Computed values

crystal	space group	system	theory	enthalpy of formation [eV per atom]
chalcopyrite CdSnSb<sub>2</sub>	-	-	r²SCAN+rVV10	-0.06
(H<sub>3</sub>O)Fe<sub>2</sub>O(AsF<sub>6</sub>)<sub>4</sub>F	Pmc2<sub>1</sub>, no. 26	-	r²SCAN+U+rVV10	-2.17
Mn<sub>2</sub>CdSn	I4/mmm, no. 139	-	r²SCAN+rVV10	0.01
Ga<sub>8</sub>Si	Pmma, no. 51	-	DFT-r2SCAN	0.14
LaYSnSe5	Pmc21	no spin	r²SCAN+rVV10	-1.59
Zr<sub>2</sub>Si<sub>7</sub>	C2/m, no. 12	-	DFT-r2SCAN	-0.26
KAsTeO<sub>6</sub>	P312, no. 149	-	r²SCAN+rVV10	-1.46
ordered In<sub>0.6</sub>Ga<sub>0.4</sub>Sb	C2, no. 5	-	r²SCAN+rVV10	-0.20
La<sub>2</sub>GeS	P4/mmm, no. 123	-	r²SCAN+rVV10	-1.75
Nb<sub>12</sub>WMn<sub>3</sub>	Fm-3, no. 202	-	DFT-r2SCAN	0.00
SnNb2O5	P21/c	-	r²SCAN+rVV10	-2.48
LaPtNbO<sub>6</sub>	P2<sub>1</sub>/c, no. 14	-	DFT-r2SCAN	-2.44
TaW<sub>2</sub>Ge	P4/nmm, no. 129	-	DFT-r2SCAN	-0.06
FrDy<sub>2</sub>AlO<sub>5</sub>	P2<sub>1</sub>/c, no. 14	-	DFT-r2SCAN	-3.31
K<sub>2</sub>Ba<sub>2</sub>SCl<sub>4</sub>	I4/mmm, no. 139	-	DFT-r2SCAN	-2.34
HfNbSi<sub>2</sub>	P4/mbm, no. 127	-	DFT-r2SCAN	-0.67
Sc<sub>4</sub>CS<sub>3</sub>	C2/c, no. 15	-	DFT-r2SCAN	-1.87
Ag<sub>2</sub>NbO<sub>3</sub>	P2<sub>1</sub>/c, no. 14	-	r²SCAN+rVV10	-1.76
Al(NO<sub>3</sub>)<sub>2</sub>F	R-3, no. 148	-	r²SCAN+rVV10	-1.19
SrIn<sub>2</sub>RuO<sub>6</sub>	P2<sub>1</sub>/c, no. 14	-	DFT-r2SCAN	-1.89
LaBiSbO<sub>6</sub>	P2<sub>1</sub>/c, no. 14	-	r²SCAN+rVV10	-2.12
LiSm<sub>2</sub>YTe<sub>5</sub>	Fddd, no. 70	-	DFT-r2SCAN	-1.62
Fe<sub>3</sub>Al<sub>2</sub>Si	P-3m1, no. 164	-	DFT-r2SCAN	-0.20
YMg<sub>2</sub>O<sub>2</sub>(PO<sub>4</sub>)	P-1, no. 2	-	r²SCAN+rVV10	-3.09